DFT results

Calculations on an O atom (bonded to 1 In and 2 Ga; 2.60 Å from the defect) at interstitial H (charge -1; as a hydroxyl; nearest metals Ga at 2.4 Å, Ga at 2.5 Å, In at 2.6 Å, In at 2.7 Å and Zn at 3.2 Å) in amorphous phase of In-Ga-Zn-O with 3:1:2 cation stoichiometry with r²SCAN (remark: not checked against measurements; a learned potential made the glass; it may ionize in a larger cell; metals trap two of the electrons, and in HSE06 such forms are almost never as stable as charge +1; without the cell's charged background, about 0.2 eV higher per unit of positive charge; with the core hole its sign may differ) yield an initial-state oxygen 1s core-electron binding energy minus its mean value in the film without defects of 0.58 eV and an initial-state contribution to the O 1s binding energy shift, referenced to the same atom with no defect present of -0.16 eV.
Calculations on a single absorbed water molecule in amorphous Ga2O3 (as H2O or 2 OH) (at a site beside a void where it rests at charge 0 as two hydroxyls, with O bonded to Ga at 1.89 Å, Ga at 2.10 Å, and O bonded to Ga at 1.87 Å, Ga at 1.90 Å, Fermi level at the conduction band minimum, against water vapour) with HISS (remark: a learned potential made the glass; not checked against measurements, and a related check on crystals missed; without dispersion; one site in one model; includes a lasting rearrangement of the glass) yield a formation energy in charge state 0 of -1.10 eV.
With r²SCAN, we obtain for an O atom (bonded to 2 In and 1 Zn; to 3 In and 1 Zn without the defect; 3.95 Å from the defect) at an O vacancy with one H 2.0 Å away (charge -1; as H on metal; the missing O was bonded to 3 In and 1 Zn; the metals nearest to the vacant site are Zn at 1.5 Å, In at 2.0 Å, In at 2.3 Å, In at 2.8 Å and In at 3.0 Å) in amorphous In-Zn oxide (In:Zn = 1:1) (remark: such values missed their lab check; a learned potential made the glass; it may ionize in a larger cell; metals trap two of the electrons, and in HSE06 such forms are almost never as stable as charge +1) a C_Q(¹⁷O) of 4.83 MHz and an electric-field-gradient (EFG) asymmetry η of 0.54.
With HSE, we obtain for Si_i in Zn4SeS3 in P-43m (ordered alloy) (remark: a lower state may be missing; a charge may not be stable; the host's gap may be too narrow; the guest may have taken a host atom's site; this method missed its lab check) a charge-state transition level (−1/−2) referenced to the VBM of 2.86 eV and a charge-state transition level (−1/−2) under the CBM of 0.18 eV.
With r2SCAN+rVV10, we obtain for SiH2Cl2 on non-hydrogen-terminated diamond(100)(2×1) with symmetric dimer rows (coverage 0.99 × 10¹⁴ cm⁻², molecular state) (remark: a lower magnetic state wasn't used; at best metastable, as a reacted form is lower in r2SCAN+rVV10) a surface distortion energy of 0.00 eV, a deformation energy of the adsorbate of 0.00 eV, an adsorbate-slab interaction energy, excluding deformation energies of -0.41 eV, a nonlocal vdW term of the adsorption energy of -0.31 eV, a ΔE_ZPE on adsorption of 0.01 eV and a highest-frequency harmonic mode of the adsorbate of 2286 cm⁻¹.
With LAK on r2SCAN geometries, we obtain for a Ga atom (bonded to 4 O at 1.79 to 1.88 Å) (the lower in coupling of 2 such) in amorphous Ga-Zn oxide (Ga:Zn = 2:1) (defect-free, quenched sample 4) (remark: such values missed their lab check; a learned potential made the glass) a ⁷¹Ga quadrupole coupling constant (C_Q) of -19.7 MHz.
Calculations on a single N2 molecule on a pristine free-standing InSe monolayer (at the transition state for permeation) with r2SCAN+rVV10 (remark: bonds of the sheet break open; within the noise) yield a 5th highest harmonic wavenumber of the guest species (membrane atoms fixed) of 79 cm⁻¹ and a wavenumber of the imaginary mode along the path with the sheet atoms held in place of 87 cm⁻¹.
With HSE06-D3(BJ)//r2SCAN+rVV10, we obtain for the etch step (*Ge)2(*GeH)Ge• + C2F6(g) → (*Ge)2(*GeH)GeF + CF3(CF2)(g) (the dangling bond taking F from C2F6) on Ge(100)-(2×1), with one H on each dimer atom (1.28 nm² cell) (remark: its k-points omit Γ, so the gap may be too wide) a calculated energy gap Eg of the thin slab with its surface states prior to the reaction of 1.09 eV, a slab HOMO energy vs. vacuum before the reaction step of -5.11 eV, a vacuum-referenced lowest unoccupied eigenvalue of the slab prior to the step of -4.02 eV, a calculated electronic band gap of the thin slab in the transition structure, with surface states included of 1.05 eV, a calculated thin-slab E_gap incl. surface states after reaction and desorption of any volatile product of 1.75 eV and a position of the slab's highest occupied electronic level after the step and loss of any gaseous product (vacuum level set to zero) of -5.42 eV.
With HSE06 at r2SCAN's lattice, we obtain for interstitial H in rhombohedral LaAlO3 in R-3c (charge -1, Ci symmetry, local vibrational mode: the highest of 3) an ω_harm (80-site cell, 1 k-point) of 2087 cm⁻¹.
With r2SCAN on r2SCAN+rVV10 geometries, we obtain for one Ne atom in Ta2O5 (amorphous) (at one cell's bottleneck, in a ring of 5 Ta and 5 O atoms, centred 1.49 Å from the nearest atom of the undisturbed glass, closest contact Ne to O 2.24 Å) (remark: not checked against measurements; a learned potential made the glass; bonds of the glass change; the barrier is only a lower bound for its path; the top is approximate, as no saddle converged) an activation energy of permeability (peak of the lowest-barrier path across the glass, gas-phase reference) of 1.74 eV and an ETS − E_min for diffusion (TS: highest point of the easiest path through the glass, min: lowest-energy site) of 1.82 eV.
Calculations on an O atom (neighbours Ga at 1.87 Å (which has 5 O), Ga at 1.90 Å (5 O), Zn at 1.93 Å (4 O)) in a-InGaZnO4 at a low density of 5.53 g/cm³ (no defects, quench #7, broadening = 1 eV, energy calibrated to expt. ZnO peak) with LAK with a full core hole on r2SCAN geometries (remark: such values missed their lab check; a learned potential made the glass) yield a X-ray absorption onset E_onset at the O K edge (0.25 Mb criterion) of 532.32 eV, a spectral centroid Ec of the oxygen K-edge absorption in the range 528 to 548 eV of 538.71 eV, an O K-edge XAS peak position (1st of 2 peaks) of 535.0 eV and an O K-edge absorption peak energy (2nd of 2 peaks) of 538.7 eV.
Calculations on ZnSe in F-43m (in shear on (111) along [11-2], other stresses relaxed) with RPBE yield a τ_true(γ = 1.4%) of 0.28 GPa, a τ_true(γ = 3.5%) of 0.68 GPa, a τ_true(γ = 7%) of 1.28 GPa, a τ_true(γ = 10.5%) of 1.81 GPa, a τ_true(γ = 14%) of 2.26 GPa and a τ_true(γ = 17.5%) of 2.65 GPa.